Computed values

- RhAl in Pm-3m, V on Rh's site, rich limits set by the pure elements or spontaneous vacancies, ignoring other compounds: RPBE on r²SCAN geometries (remark: not checked against measurements) defect formation energy of dissolved V, Rh-rich chemical potentials, bulk V reference 1.76 eV, defect formation energy of dissolved V, Al-rich chemical potentials, bulk V reference 0.18 eV
- OH-terminated α-cristobalite SiO2(101) with 4.9 single Si-OH groups per nm², band of the O-H stretch of OH bonded to Hf (one mode per cell) at the reacting site after the step O-HfI3* + H2O → O-HfI2(OH)* + HI (earlier: HfI4 binds at O-H and loses I as HI), 1.6 nm² cell: PBEsol (remark: the product may have lower forms) mean length of the bonds involved in the stretch 0.973 angstrom
- lanthanum oxide in P-3m1, A-type structure, in tension along [2-1-10], other stresses relaxed: PBEsol (remark: past the first instability in r2SCAN) σ_true (tension, ε = 22.5%) 15.6 GPa, σ_true (tension, ε = 23.8%) 16.0 GPa, σ_true (tension, ε = 25%) 16.1 GPa, σ_true (tension, ε = 26.2%) 16.0 GPa, σ_true (tension, ε = 27.5%) 15.4 GPa
- the gas-phase protolysis BBr3 + CH3CH(CH3)OH → BBr2OCH(CH3)2 + HBr: CCSD(T)//ωB97X-D3(BJ) ΔH_rxn at 298 K -83.5 kJ/mol
- monoclinic gallium oxide, N(O)–Zn(Ga) complex, charge +2, spin 1, on the Ga site with 4 O at a mean 1.84 Å and the O site with 3 Ga at a mean 1.91 Å, about C1 symmetry, nucleus: Ga with 4 O at 1.78 to 2.05 Å, 2.77 Å from the atom with the most spin: DD-PBE0 on HSE06 geometries (remark: the ground state is unsure) ⁶⁹Ga nuclear quadrupole coupling eQV_zz/h 71.2 MHz, local spin population from Voronoi analysis 0.018 electrons
- β-ZrF4(100) with one extra ZrF4 unit, ligand transfer F* + BCl3 → Cl* + BFCl2, which hands Cl to the added Zr atom (originally bonded to 6 F), 1.54 nm² cell: RPBE//r²SCAN+rVV10 (remark: r2SCAN+rVV10 missed its lab check on barriers) activation energy Ea, referenced to the adsorbed state 0.00 eV, energy of the transition state relative to the isolated reactants 0.43 eV, ETS − E_products(ads) 0.28 eV
- 3C-silicon carbide, vanadium at the Si position, 3C polytype, charge 0, spin 1/2, about D2d symmetry, nucleus: V with 4 C at 1.96 Å, part of the defect and with the most spin: PBEsol on HSE06 geometries (remark: not a gapped ground state in this method) local spin population from Voronoi analysis 0.674 electrons
- OH adsorbed on Rh(111) already carrying 9.9 F adatoms per square nanometre, 1.01 nm² cell: rev-vdW-DF2 q_ads (Bader) -0.25 e, ΔΦ (after minus before adsorption) -0.18 eV, highest adsorbate normal-mode frequency (harmonic approximation) 3004 cm⁻¹
- homogeneous gas-phase protolytic reaction between VCl4 and N2H4 producing V(NH2NH)Cl3 and HCl: ωB97X-D3(BJ) reaction entropy ΔSr (298 K, 1 bar) -8.3 J/(mol K), ΔZPE of reaction -10.0 kJ/mol
- SnO2 (tetragonal, P42/mnm) with 2.08% P occupancy of the Sn site (5.7×10²⁰ cm⁻³), periodic array of neutral dopants, at the undoped r2SCAN lattice, no spin-orbit coupling: TASK on r²SCAN geometries (remark: not checked against measurements) EF − EC 0.836 eV
- C_i near the SiO2/4H-SiC(1-100) interface, 1.1 Å into the amorphous SiO2 from interface 1, bonded to 1 C + 1 O at charge +2, bonded to 1 O at charge -2: HSE06 (remark: one site in one model; its rebonding leaves an atom further out short of a bond) total spin moment in charge state +1 1 μ_B, closest-neighbor bond length of the C atom, to O, charge state +1 1.132 angstrom, IAO partial charge on C (charge state +1) 0.56 e, Hirshfeld spin on the main spin-bearing atom, C, q = +1 0.58 μ_B
- sphalerite zinc telluride, Bi(Zn), with the pure elements as reservoirs: r²SCAN+rVV10 with HSE06 band edges (remark: not checked against measurements) E_form (EF at midgap) 2.30 eV, lowest-formation-energy charge state at midgap 1 e